Computed values

TiN (100), bare, MoO2Br2 adsorbed, supercell area of 1.16 nm² | r²SCAN+rVV10 | closest approach of the molecule's O to any surface Ti atom: 1.90 Å | closest approach of the molecule's Mo to any surface N atom: 2.03 Å | closest approach of the molecule's Br to any surface Ti atom: 2.62 Å | maximum relative elongation of the molecule's Mo–Br bonds on adsorption: 12 % | Q<sub>Bader</sub>(adsorbate): -1.55 e
AlHMe2 adsorbed on hydroxylated monoclinic ZrO2(-111), with 4.5 bridging OH per nm², coverage 0.75 per nm², intact | r²SCAN+rVV10 (remark: a bond of the surface opens) | adsorption-induced deformation energy of the surface: 0.98 eV | E(adsorbate in adsorbed geometry) − E(relaxed free adsorbate): 1.67 eV | interaction energy of the deformed adsorbate and surface: -5.34 eV | ΔE<sub>c</sub>,nl on adsorption (nonlocal dispersion term): -0.33 eV
monolayer H-terminated Si(110) (one H per top Si atom) after adsorbing 3.2 HCl molecules per nm², removal of one surface atom as SiCl4(g), cell area 1.25 nm² | rev-vdW-DF2//r²SCAN+rVV10 (remark: not checked against measurements; a rebuilt layer, which a real surface needn't reach; an upper bound) | ΔE<sub>rem</sub> (minimum over sites found, any ligands supplied by the surface): 2.60 eV
gas-phase reaction [Ga(NH2)3]2 → 2 Ga(NH2)3 | ωB97M(2)//PBE0-D3(BJ) (remark: not checked against measurements) | 298 K dissociation enthalpy: 160.6 kJ/mol
initially bare Al(110), after adsorbing 2.2 S per nm², reaction H2S(g) → S(surface) + H2(g), 0.90 nm² cell | RPBE//r²SCAN+rVV10 (remark: r2SCAN+rVV10 missed its lab check) | mean energy change of the reaction on going from zero to this coverage: -1.26 eV
SiOCH, modeled as methylated amorphous SiO<sub>2</sub> with 2.8 Si-CH<sub>3</sub> and 1.4 OH per nm², reaction O-H* + Ru(PhEt)(Et-chd) → O-Ru(PhEt)(Et-chd·H)* (Ru(PhEt)(Et-chd) = (1-ethyl-1,4-cyclohexadiene)(ethylbenzene)ruthenium), supercell area of 1.45 nm² | HSE06-D3(BJ)//r²SCAN+rVV10 (remark: not checked against measurements; one patch of a glass that a learned potential made; the slab may have a lower form) | E(adsorbed products) − E(separated reactants): -0.52 eV
gaseous La(tBu)Cl2, name: (tert-butyl)dichlorolanthanum | ωB97X-D3(BJ) | centre-to-ligand La–C distance: 2.411 Å | centre-to-ligand La–Cl distance: 2.623 Å | minimum C-La-Cl angle: 110 ° | largest ∠C–La–Cl: 111 ° | θ(Cl–La–Cl): 121 °
interstitial hydrogen near the interfaces of Si<sub>3</sub>N<sub>4</sub> with the two polar faces of Al<sub>0.25</sub>Ga<sub>0.75</sub>N, in Si<sub>3</sub>N<sub>4</sub> (amorphous), d = 5.4 Å from interface 2 with Al<sub>0.25</sub>Ga<sub>0.75</sub>N(000-1), N face, bonded to 1 N and to 1 Si in charge states +1 and -1, respectively | DFT-HSE06 (remark: one site in one model; a metastable level; includes a wider rearrangement of the stack; not converged with the cell's size; this method missed its lab check) | 0/-1 CTL relative to the Al<sub>0.25</sub>Ga<sub>0.75</sub>N VBM: 2.18 eV | E<sub>C</sub> − E<sub>t</sub> (0/-1, Al<sub>0.25</sub>Ga<sub>0.75</sub>N): 1.54 eV | Fermi level above the amorphous Si<sub>3</sub>N<sub>4</sub> VBM at which charge states 0 and -1 have equal formation energy: 1.48 eV | trap level (0/-1) below E<sub>C</sub> of a-Si<sub>3</sub>N<sub>4</sub>: 2.96 eV
interstitial N at the coincidence interface of Al3Sc(111) with two sheets of graphene, 1 solute per 0.87 nm², 3:16 surface-cell coincidence, twist 30°, graphene strain 1.8% and 1.8% | r²SCAN+rVV10 (remark: the same calculation in r2SCAN missed its lab check; an idealized interface, with no sites tried inside the graphene) | Δ(2γ_int) per solute atom in the Rice-Wang model, solute on the Al<sub>3</sub>Sc fracture surface (negative = embrittling): -0.01 eV | change in interfacial work of separation ΔW<sub>sep</sub> per area, solute on the Al<sub>3</sub>Sc side after fracture: 0.00 J/m2
the reaction Co(CH2CHCH2)(CO)3* → Co(CH2CHCH2)(CO)2* + CO* on Si-terminated CoSi2(111) | rev-vdW-DF2 (remark: this method missed its lab check; an adsorbed state has a lower form, perhaps behind a barrier) | forward barrier E<sub>a</sub>,fwd, referenced to the adsorbed reactant: 0.27 eV
amorphous HfOF2, reaction Hf(hfac)2* + 2 F* → Hf vacancy + HfF2(hfac)2(g) at a top Hf atom (originally bonded to 6 F), 1.39 nm² cell | rev-vdW-DF2//r²SCAN+rVV10 (remark: not checked against measurements; a state may be metastable; crowded by its periodic images; one site of one small amorphous model) | E<sub>des</sub>(etch product): 2.22 eV
bare Co(0001), C atom (in CH3S; bonded to 3 H and S) of reacted MeSH (split into CH3S (on Co) and H (on Co)), coverage 1.19 per nm² | r²SCAN+rVV10 (remark: other products may be lower) | bond distance R(C–H): 1.09 Å | bond distance R(C–S): 1.83 Å | height relative to the topmost heavy atom of the surface before adsorption: 3.5 Å
reaction Ru(C2H5)Cp(CO)2* → Ru(C2H4)Cp(CO)2* + H* on Ru(0001) precovered with 1.9 (Cp) per nm², A = 1.59 nm² | harmonic transition-state theory on RPBE//rev-vdW-DF2 (remark: may be too fast, as any rise to the separated fragments isn't counted) | log10(reaction probability per collision from the gas) at 300 °C, site blocking by the layer ignored: -17.2
bare Ru(0001) versus amorphous SiO2 with 4.1 OH per nm², initial uptake of tricarbonyl(trimethylenemethane)ruthenium after the inhibitor aniline (100 Pa; a full layer wherever it stays), precursor at 10 Pa | transition-state theory on optB88-vdW//r²SCAN+rVV10 (no better than guessing on published processes) (remark: r2SCAN+rVV10 missed its lab check on sticking probabilities; first steps on ideal surfaces, not a film's selectivity; one patch of a glass that a learned potential made; the limits are for a further step that takes 1 s or no time; the reference surface relaxed to a lower form; the slab has a lower form; this approach missed its lab check on selectivity; uptake on Ru(0001) may be too high) | log10 uptake-rate ratio, Ru(0001) over SiO<sub>2</sub>, at 250 °C (lower bound): 4.7 | log10 uptake-rate ratio, Ru(0001) over SiO<sub>2</sub>, at 350 °C (lower bound): 4.8 | upper limit of the log10 uptake-rate ratio Ru(0001)/SiO<sub>2</sub> at 250 °C: 6.9 | upper limit of the log10 uptake-rate ratio Ru(0001)/SiO<sub>2</sub> at 350 °C: 8.7
Cu adatom on free-standing 1H-MoS<sub>2</sub> monolayer with a MoS_6 vacancy, one Mo removed with all six nearest S | HSE06+rVV10 on r²SCAN+rVV10 geometries (remark: the same calculation in r2SCAN+rVV10 missed its lab check; the empty opening is metastable) | binding energy at the global-minimum site with respect to the free atom, positive if bound: 4.40 eV | most favourable site energy, adatom on the perfect sheet taken as zero: -3.03 eV
the product complex of the gas-phase ligand exchange TaCl5 + Al(N(CH3)2)3 → Ta(N(CH3)2)Cl4 + Al(N(CH3)2)2Cl, singlet | PBE0-D3(BJ)//ωB97X-D3(BJ) (remark: not checked against measurements) | enthalpy minus the summed enthalpies of the isolated reactants, all at 298 K: -220.7 kJ/mol
V_O near the a-HfO<sub>2</sub>/a-InGaZnO<sub>4</sub> interface, layer: amorphous InGaZnO<sub>4</sub>, distance from interface 1: 5.1 Å, bonded atoms: 2 Ga + 1 In + 1 Zn | DFT-r2SCAN (remark: one site in one model; a metastable level in HSE06; the glass itself may hold the carrier; the same calculation in HSE06 missed its lab check) | Fermi level above the amorphous InGaZnO<sub>4</sub> VBM at which charge states +1 and 0 have equal formation energy: 1.35 eV
gaseous BMe2(AsH3), name: (arsine)dimethylboron | ωB97M-V without VV10//ωB97X-D3(BJ) | permanent dipole moment (PDM): 1.93 D
gaseous InCl3(NMe3), name: trichloro(trimethylamine)indium | binary-encounter-Bethe (BEB) theory on Hartree-Fock orbitals with an ωB97M-V threshold (remark: not checked against measurements) | total electron impact ionisation cross-section at 12 eV: 0.455 Å² | total electron impact ionisation cross-section at 15 eV: 2.83 Å² | total electron impact ionisation cross-section at 20 eV: 7.79 Å² | total electron impact ionisation cross-section at 30 eV: 14.9 Å² | total electron impact ionisation cross-section at 50 eV: 21.2 Å² | total electron impact ionisation cross-section at 70 eV: 22.6 Å²
the reaction BHCl2* → BCl2* + H* on Rh(211) | optB88-vdW//rev-vdW-DF2 (remark: not checked against measurements) | Δ<sub>r</sub>E for separately adsorbed species: -0.22 eV
first transition state in the aqueous cleavage of the Zr-N bond of Zr(OH)3-NH2 (a cluster model of the oxidised surface of a nitride of Zr) by HF, 3 further explicit waters, etchant at 1 mol/L, a path on which the metal first binds the new group; at this point: Zr-F forms | ωB97M-V/SMD//B3LYP-D4 | Zr-N WBO (bond to leaving group): 0.40 | intrinsic atomic orbital (IAO) charge on the Zr center: 1.72 e | IAO atomic charge on the departing N atom: -0.78 e | Wiberg index for the partially formed Zr-F bond: 0.10
SiH<sub>3</sub>Cl bound to the silicon-terminated (10-11) face of hexagonal-phase MoSi<sub>2</sub> | rev-vdW-DF2 (remark: this method missed its lab check) | binding energy to the surface (negative if bound): -0.35 eV | formation energy (gas-phase references: SiH<sub>4</sub>, HCl, H<sub>2</sub>): -1.10 eV
Ca<sub>4</sub>Pd<sub>4</sub>Si<sub>3</sub> (C2/c), r²SCAN geometry, b < c < a setting | DFT-HSE06 | product of bulk resistivity and electron mean free path ρ<sub>0λ</sub> (constant λ, conductivity averaged over directions): 31.3 ×10⁻¹⁶ Ω m²
pair of neutral O and Co atoms in vacuum, lowest state found, referenced to the free atoms | scalar-relativistic LDA (remark: not checked against measurements) | interatomic potential energy U(r) at r = 0.4 Å: 860.3 eV | interatomic potential energy U(r) at r = 0.45 Å: 597.1 eV | interatomic potential energy U(r) at r = 0.5 Å: 416.1 eV | interatomic potential energy U(r) at r = 0.6 Å: 209.9 eV | interatomic potential energy U(r) at r = 0.7 Å: 111.6 eV | interatomic potential energy U(r) at r = 0.8 Å: 61.44 eV
gas-phase dissociative electron attachment e⁻ + SiH2(nPr) → SiH2 + nPr⁻ | r²SCAN-D4//ωB97X-D3(BJ) (remark: not checked against measurements) | thermochemical threshold at 0 K: 2.95 eV
a-Ga<sub>2</sub>O<sub>3</sub>, O atom (neighbours Ga at 1.88 Å (which has 4 O), Ga at 1.89 Å (4 O), Ga at 2.09 Å (4 O); 2.35 Å from the defect) at an O vacancy holding one H (charge 0; as H on metal; the missing O was bonded to 3 Ga; nearest metals Ga at 1.8 Å, Ga at 1.8 Å, Ga at 2.5 Å, Ga at 3.1 Å and Ga at 3.4 Å) | LAK on r²SCAN geometries (remark: not checked against measurements; a learned potential made the glass; this form is never the stable one in HSE06) | isotropic component of the ¹⁷O hyperfine tensor: -85.0 MHz | smallest-magnitude ¹⁷O A-tensor principal component: -76.0 MHz | intermediate-magnitude principal value of the ¹⁷O hyperfine tensor: -76.0 MHz | principal ¹⁷O hyperfine coupling constant of largest magnitude: -104 MHz
aqueous cleavage of the Si-O bond of Si(CH2NH2)(OH)2-OSiH3 (a cluster model of a low-k film or a silane's monolayer) by water (helped by H3PO4), 3 additional explicit H₂O, etchant at 1 mol L⁻¹, alternative pathway (associative) rather than the lowest found | LC-ωPBE-D3(BJ)/SMD//B3LYP-D4 (remark: this method missed its lab check) | Gibbs energy of activation at 25 °C taken as the largest increase from the reactants or any preceding minimum: 56.3 kJ/mol
bare m-HfO<sub>2</sub>(-111) surface, surface O atom (bonded to H and 2 Hf; 0.1 Å above the adsorbate-free surface's top heavy atom) beside reacted HBr (split into Br (on Hf) and H (on O)), surface coverage 0.76 nm⁻² | r²SCAN on r²SCAN+rVV10 geometries (remark: other products may be lower) | ground-state partial charge on O from Bader analysis: -1.31 e | q<sub>Bader</sub>(O) with the core hole (hole charge included): -0.84 e
H<sub>12</sub>Si<sub>108</sub> model of a-Si:H with 10% H, reaction Si-H + H2 → Si-H + H2 of one molecule with one Si-H bond, for a typical Si–H bond of 1.5 Å, d(Si–H) = 1.50 Å and d(Si–Si) = 2.38, 2.39, 2.41 Å at the attacked Si, departing H coordinated to 1 Si | transition-state theory on r²SCAN+rVV10 (remark: not checked against measurements; a learned potential made the glass; other bonds change too; some cells of the glass have a lower form; no tunnelling or back reaction) | log10 per-bond rate (s⁻¹, equilibrated with 1 bar of gas, 400 °C): -11.6 | log10 per-bond rate (s⁻¹, equilibrated with 1 bar of gas, 900 °C): -3.7
gaseous Zn(NEtMe)⁻, singlet, anion of: (ethylmethylamido)zinc | ωB97X-D3(BJ) | ZPE correction: 2.919 eV
AlN:As (wurtzite, 8.33% of anion sites substituted), variable-cell relaxation to zero stress, Al<sub>48</sub>N<sub>44</sub>As<sub>4</sub> supercell, single-domain state | DFT-r2SCAN (remark: not checked against measurements) | e<sub>33</sub>: 1.35 C/m² | e<sub>31</sub>: -0.44 C/m² | e<sub>15</sub>: -0.27 C/m² | clamped-film piezoelectric coefficient e<sub>31</sub>,f: -0.78 C/m²
aqueous Si(OH)<sub>3</sub>-CH<sub>2</sub>SiH<sub>3</sub> + OH⁻ reaction (Si-C bond broken, SiC or SiCO cluster model), 1 further explicit water, etchant at 1 mol/L, associative path | LC-ωPBE-D3(BJ)/SMD//B3LYP-D4 (remark: this method missed its lab check; with so few waters the separated reactants lie too high, so the etchant seems too reactive) | Gibbs energy of activation at 25 °C taken as the largest increase from the reactants or any preceding minimum: 98.7 kJ/mol | decadic logarithm of the Eyring–Polanyi rate per bond in s⁻¹ at 25 °C with etchant at 1 mol dm⁻³: -4.5